{"compound": "GePdNi2Si2", "space_group": "P4mm", "method": "DFT-HSE06", "wavenumber of the lowest-lying optical phonon at the Brillouin zone centre (negative if imaginary) [cm-1]": 91.67}
{"compound": "GaOsZr", "space_group": "P-62m", "method": "DFT-PBEsol", "wavenumber of the lowest-lying optical phonon at the Brillouin zone centre (negative if imaginary) [cm-1]": 110.3, "ab-plane electron-phonon resistivity at room temperature [uOhm cm]": 94.31, "phonon-induced electrical resistivity in the c direction at room temperature [uOhm cm]": 49.53, "electron-phonon interaction constant lambda": 0.282, "electronic MFP λe (T = 300 K) [nm]": 5.826}
{"compound": "VGa", "space_group": "Cmmm", "method": "vdW-DF-cx", "wavenumber of the lowest-lying optical phonon at the Brillouin zone centre (negative if imaginary) [cm-1]": 178.7}
{"compound": "ordered SnS0.4Se0.2Te0.4", "space_group": "C2/m", "method": "MACE-MPA-0 (machine-learned potential)", "wavenumber of the lowest-lying optical phonon at the Brillouin zone centre (negative if imaginary) [cm-1]": -53.89}
{"compound": "Al2Se5", "space_group": "C2/m", "system": "-2% uniaxial strain along [010]", "method": "DFT (LDA)", "wavenumber of the lowest-lying optical phonon at the Brillouin zone centre (negative if imaginary) [cm-1]": 52.45}
{"compound": "Ag2Sr2AsPO8", "space_group": "Amm2", "system": "ε_[010] = -1%, uniaxial", "method": "DFT-PBEsol", "wavenumber of the lowest-lying optical phonon at the Brillouin zone centre (negative if imaginary) [cm-1]": 35.57, "relative permittivity εr (electronic contribution, averaged over directions)": 3.684, "mean long-wavelength refractive index": 1.919}
{"compound": "Cs2HgClBr3", "space_group": "Immm", "method": "DFT-PBEsol", "wavenumber of the lowest-lying optical phonon at the Brillouin zone centre (negative if imaginary) [cm-1]": 29.06, "relative permittivity εr (electronic contribution, averaged over directions)": 3.800, "mean long-wavelength refractive index": 1.950}
{"compound": "YRuRh2C", "space_group": "P4/mmm", "method": "PET-OMat-S (machine-learned potential)", "wavenumber of the lowest-lying optical phonon at the Brillouin zone centre (negative if imaginary) [cm-1]": 114.2}